First-principles data

[MACE-MPA-0+D3(BJ) (machine-learned potential)] triclinic HfSi2GeO8 (P-1): transverse sound velocity v_t of the polycrystalline aggregate = 4.796 km s⁻¹, Debye temperature from elastic constants = 754.3 K
[PET-OMat-S (machine-learned potential)] cubic Fe2CoRh (Fm-3m): transverse sound velocity v_t of the polycrystalline aggregate = 2.338 km s⁻¹, Debye temperature from elastic constants = 336.9 K
[PET-MAD-S 1.6 (machine-learned potential)] trigonal Cs3BiAs2F18 (P-3): transverse sound velocity v_t of the polycrystalline aggregate = 1.373 km s⁻¹, Debye temperature from elastic constants = 174.5 K
[DFT (PBEsol)] cubic AlGa3Sb4 (P-43m): transverse sound velocity v_t of the polycrystalline aggregate = 2.420 km s⁻¹, Debye temperature from elastic constants = 261.4 K